Computed values

Q: What does ωB97M-V//ωB97X-D3(BJ) give for the post-reaction complex for the gas-phase ligand metathesis RuF₅ + SiH(CH₃)₃ → RuHF₄ + SiF(CH₃)₃ (quartet) (remark: not checked against measurements)?
A: The enthalpy at 298 K with respect to the infinitely separated reactants is -282.1 kJ/mol.

Q: What does ωB97M-V//ωB97X-D3(BJ) give for an intermediate of the gas-phase ligand exchange Hf(N(CH3)2)4 + AlCl3 → Hf(N(CH3)2)3Cl + Al(N(CH3)2)Cl2 (singlet, with both the old and the new bonds) (remark: not checked against measurements)?
A: The enthalpy at 298 K with respect to the infinitely separated reactants is -213.8 kJ/mol.

Task: estimate the PBE0-D3(BJ)//ωB97X-D3(BJ) result for the reactant complex of the gas-phase ligand exchange TaBr5 + Al(N(CH3)2)3 → Ta(N(CH3)2)Br4 + Al(N(CH3)2)2Br (singlet) (remark: not checked against measurements).
Answer: enthalpy at 298 K with respect to the infinitely separated reactants -47.0 kJ/mol

Task: estimate the r2SCAN-D4//ωB97X-D3(BJ) result for the reactant complex of the gas-phase abstraction Sc(Me-amd)Cp2 + OH → Sc(CH3NC(CH3)NCH2)Cp2 + H2O (doublet; Me-amd: N,N'-dimethylacetamidinate) (remark: not checked against measurements).
Answer: enthalpy at 298 K with respect to the infinitely separated reactants -142.8 kJ/mol

Task: estimate the PW6B95-D3(BJ)//ωB97X-D3(BJ) result for the product complex of the gas-phase ligand exchange Sb(N(CH3)2)3 + AlCl3 → Sb(N(CH3)2)2Cl + Al(N(CH3)2)Cl2 (singlet) (remark: not checked against measurements).
Answer: enthalpy at 298 K with respect to the infinitely separated reactants -209.9 kJ/mol

Q: What does ωB97M-V//ωB97X-D3(BJ) give for the reactant complex of the gas-phase ligand exchange Rh(acac)(cod) + AlH(CH3)2 → RhH(cod) + Al(acac)(CH3)2 (singlet; acac: acetylacetonate, cod: 1,5-cyclooctadiene) (remark: not checked against measurements)?
A: The enthalpy at 298 K with respect to the infinitely separated reactants is -85.6 kJ/mol.

Task: estimate the PW6B95-D3(BJ)//ωB97X-D3(BJ) result for the product complex of the gas-phase reaction Ru(cyclo[CHCHCHCHN])(EtCp) + Si(CH3)(OSiH3)3 → Ru(cyclo[CHCHCHCHN])(CH3) + Si(OSiH3)3(cyclo[C(CH2CH3)CHCHCHCH]) (singlet; second reactant: a molecular model of a methyl; surface modeled: a low-k organosilicate) (remark: not checked against measurements).
Answer: enthalpy at 298 K with respect to the infinitely separated reactants 182.5 kJ/mol

Task: estimate the PW6B95-D3(BJ)//ωB97X-D3(BJ) result for the reactant complex of the gas-phase reaction MoH2Cp2 + HOSiH2OSiH2OH → MoH(OSiH2OSiH2OH)Cp2 + H2 (singlet; path: direct proton transfer from the second OH; second reactant: a molecular model of a pair of neighbouring silanols; surface modeled: silica) (remark: not checked against measurements).
Answer: enthalpy at 298 K with respect to the infinitely separated reactants -59.1 kJ/mol

Task: estimate the PW6B95-D3(BJ)//ωB97X-D3(BJ) result for the RC for the gas-phase protolysis Zr(N(CH₃)₂)4 + N₂H₄ → Zr(N(CH₃)₂)3(NH₂NH) + HN(CH₃)₂ (singlet) (remark: not checked against measurements).
Answer: enthalpy at 298 K with respect to the infinitely separated reactants -49.8 kJ/mol

Task: estimate the PW6B95-D3(BJ)//ωB97X-D3(BJ) result for the product complex of the gas-phase abstraction Ti(CH3)Cl3 + OH → Ti(CH2)Cl3 + H2O (doublet) (remark: not checked against measurements).
Answer: enthalpy at 298 K with respect to the infinitely separated reactants -111.4 kJ/mol

Task: estimate the PW6B95-D3(BJ)//ωB97X-D3(BJ) result for an intermediate of the gas-phase ligand exchange Co(acac)2 + BCl3 → Co(acac)Cl + BCl2OC(CH3)(CHC(CH3)(O)) (quartet, with both the old and the new bonds; acac: acetylacetonate) (remark: not checked against measurements).
Answer: enthalpy at 298 K with respect to the infinitely separated reactants -84.0 kJ/mol

Task: estimate the PBE0-D3(BJ)//ωB97X-D3(BJ) result for an intermediate of the gas-phase ligand exchange MgCp2 + AlCl3 → MgCpCl + AlCpCl2 (singlet, with both the old and the new bonds) (remark: not checked against measurements).
Answer: enthalpy at 298 K with respect to the infinitely separated reactants -125.2 kJ/mol

Task: estimate the PBE0-D3(BJ)//ωB97X-D3(BJ) result for the reactant complex of the gas-phase abstraction Pt(acac)2 + CH3 → Pt(CH3C(O)CHC(CH2)O)(acac) + CH4 (doublet; acac: acetylacetonate) (remark: not checked against measurements).
Answer: enthalpy at 298 K with respect to the infinitely separated reactants -5.6 kJ/mol

Q: What does PW6B95-D3(BJ)//ωB97X-D3(BJ) give for the reactant complex of the gas-phase oxidative addition MoHCp(CO)2 + H2O → MoH2Cp(OH)(CO)2 (singlet) (remark: not checked against measurements)?
A: The enthalpy at 298 K with respect to the infinitely separated reactants is -76.6 kJ/mol.

Task: estimate the ωB97M-V//ωB97X-D3(BJ) result for the product complex of the gas-phase protolysis Ni(CH2CHCH2)Cp + (CH3)3CNH2 → Ni((CH3)3CNH)Cp + CH3CHCH2 (singlet) (remark: not checked against measurements).
Answer: enthalpy at 298 K with respect to the infinitely separated reactants 31.1 kJ/mol

Q: What does ωB97M-V//ωB97X-D3(BJ) give for the initial complex formed between TaClF₄ and HCl in the gas phase before protolytic cleavage to TaCl₂F₃ and HF (singlet) (remark: not checked against measurements)?
A: The enthalpy at 298 K with respect to the infinitely separated reactants is -27.9 kJ/mol.